Computed values

zinc-blende GeSi in F-43m, interstitial Ta by r2SCAN with HSE06 band edges (remark: a lower state may be missing; such peaks were too low in GaN) => vertical emission energy for radiative electron capture by the +1 state 0.47 eV
CuAu-ordered GaAlAs2 in P-4m2, Pt on Al's site, an ordered alloy by r2SCAN with HSE06 band edges (remark: such peaks were too low in GaN) => vertical emission energy for radiative electron capture by the 0 state 0.80 eV